{"formula": "hydroxylated anatase TiO2(001), with 4.7 terminal OH per nm²", "case": "reaction O-H* + O-TiBr3* → (O)2TiBr2* + HBr (later ligand exchange; following O-H* + TiBr4 → O-TiBr3* + HBr; the grafted Ti is bonded to one O and one OH of the surface), 1.28 nm² cell", "xc": "transition-state theory on r2SCAN+rVV10", "remark": "this method missed its lab check on barriers", "log10 of the rate constant in s⁻¹ at 100 °C": 7.1, "log10 of the rate constant in s⁻¹ at 200 °C": 8.2, "log10 of the rate constant in s⁻¹ at 300 °C": 8.9, "log10 of the rate constant in s⁻¹ at 400 °C": 9.4}
{"formula": "bilayer of GaSe-type GaInSe2 (Se-In-Ga-Se from the bottom) on ZrSe2 in AbC BccB stacking", "case": "stacking notation starts at the bottom, capitals mark anions, common in-plane lattice imposed on the layers", "xc": "DFT (LDA)", "remark": "not checked against measurements", "energy relative to AbC AbbA stacking [meV per unit cell]": 23.19, "perpendicular distance between facing atomic planes of neighbouring layers [Å]": 2.999, "electrostatic potential difference (vacuum above minus vacuum below) [mV]": 286.5, "ω_shear (rigid layers) [cm-1]": 10.4, "interlayer breathing mode frequency in the rigid-layer approximation [cm-1]": 29.2}
{"formula": "polar orthorhombic (Pca21) ZrO2 with Sn on 6.25% of the cation sites", "case": "(001) film, -2% biaxial strain, Zr30Sn2O64 SQS cell, homogeneous polarization switching via the tetragonal phase", "xc": "r2SCAN+rVV10", "mean anion–cation relative displacement [Å]": 0.603, "effective charge per anion over the polarization reversal path [e]": -2.03}
{"formula": "Si4O5N2/Si(001) interface", "case": "N atom (bonded to 1 B at 1.51 Å and 2 Si at 1.74 to 1.77 Å; bonded to the added B; 2.8 Å into the amorphous Si4O5N2 from the interface) at a Si dangling bond (backed by two N and one O) with B in place of the Si (charge 0; 4.0 Å into the amorphous Si4O5N2 from the interface) in a stack", "xc": "PBEsol ΔSCF on HSE06 geometries", "remark": "atoms' shifts narrowly missed their lab check; one small model of the interface", "N 1s BE shift vs. the same atom without the defect [eV]": 0.23, "N 1s chemical shift due to initial-state effects, relative to the same atom in the defect-free system [eV]": 0.14, "final-state contribution to the N 1s core-level shift relative to the same atom without the defect [eV]": 0.09}
{"formula": "cubic BN", "case": "Fe at an interstitial site, q = +2", "xc": "HSE06 (partly with r2SCAN force constants) + T-matrix", "remark": "not checked against measurements; the defect's scattering is probably a little low; a charged defect's resonance can depend on the cell's size; from a small supercell, whose images affect the defect strongly; rough, as a distortion around the defect is nearly unstable", "lowest resonant phonon-scattering frequency, sharp or broad, from the scattering phase shifts [THz]": 3.4}
{"formula": "cubic La2O3", "sg": "Ia-3", "case": "W at an interstitial site", "xc": "DFT-HSE06", "remark": "a lower state may be missing; spin-orbit coupling matters here, and is left out; less sure for a partly filled d or f shell; r2SCAN misplaces the host's 4f levels; the host's gap may be too narrow; this method missed its lab check", "donor level (0/+1) above Ev [eV]": 3.97, "donor level (0/+1) below Ec [eV]": 0.98}
{"formula": "glassy InGaZnO4", "case": "Ga atom (bonded to 4 O; 2.71 Å from the defect) at an O vacancy (charge +2; the missing O was bonded to 1 In and 2 Zn; nearest metals Zn at 2.0 Å, In at 2.2 Å, Zn at 2.4 Å, Ga at 2.7 Å and Ga at 2.7 Å)", "xc": "DFT-r2SCAN", "remark": "such values missed their lab check; a learned potential made the glass", "C_Q (e²qQ/h) of ⁷¹Ga [MHz]": 25.7, "quadrupolar asymmetry parameter ηQ": 0.45}
{"formula": "clean TiC(100) surface", "case": "ordered monolayer of the amine C4H11N (R-NH2 → RNH2*, R = butyl)", "xc": "r2SCAN+rVV10 on rev-vdW-DF2 geometries", "remark": "this kind of calculation missed its lab check", "coverage Γ of lowest E per molecule (tested at 3.57, 4.29 and 5.36) [molecules/nm²]": 3.57}
{"formula": "ZrSiO4", "sg": "I4_1/amd", "case": "defect pair of an Al substitutional on Si and an Al substitutional on Si, charge -1, spin 1/2, about Cs symmetry, nucleus: O with 1 Al at 1.81 Å and 2 Zr at 2.22 to 2.34 Å, with the most spin", "xc": "DD-PBE0 on HSE06 geometries", "remark": "this charge is never the stable one", "¹⁷O isotropic hyperfine coupling constant [MHz]": -46.8, "electron–nuclear dipolar coupling constant T for ¹⁷O (A∥ = A_iso + 2T) [MHz]": -124, "¹⁷O quadrupolar coupling constant CQ [MHz]": -14.5, "Voronoi spin population of the atom [electrons]": 0.838}
{"formula": "α-Al2O3", "case": "defect pair of a Si substitutional on Al and a Ca substitutional on Al, charge +2, spin 1, about C1 symmetry, nucleus: Ca with 6 O at 2.07 to 2.35 Å, part of the defect, 4.13 Å from the atom with the most spin", "xc": "DFT-HSE06", "remark": "the isotropic part lacks core polarization", "Ca-43 hyperfine principal value with the smallest modulus [MHz]": -9.35, "middle principal ⁴³Ca hyperfine interaction constant by absolute value [MHz]": -12.1, "Ca-43 hyperfine principal value with the largest modulus [MHz]": -15.7}
{"formula": "(101) surface of α-cristobalite SiO2 with a single-silanol density of 4.9 nm⁻²", "case": "In atom (bonded to 3 I, and to O of the surface) of intact adsorbed InI3, adsorption density 0.61 nm⁻²", "xc": "HSE06 ΔSCF on r2SCAN+rVV10 geometries", "remark": "not checked against measurements", "In 3d5/2 core-level shift with respect to In bound to 3 I atoms in gaseous InI3 [eV]": -1.08}
{"formula": "amorphous oxide with a metal composition of In:Ga:Zn = 3:1:1", "case": "O atom (bonded to 3 In and 1 Ga; 3.99 Å from the defect) at interstitial H (charge -1; as H on metal; nearest metals In at 1.7 Å, Ga at 2.4 Å, Ga at 2.9 Å, In at 2.9 Å and In at 3.2 Å)", "xc": "DFT-r2SCAN", "remark": "not checked against measurements; a learned potential made the glass; usually not the lowest form at this charge; without the cell's charged background, about 0.2 eV higher per unit of positive charge; with the core hole its sign may differ", "O 1s BE shift (initial state only) vs. mean O BE of the defect-free film [eV]": 0.20, "initial-state contribution to the O 1s binding energy shift, referenced to the same atom with no defect present [eV]": -0.04}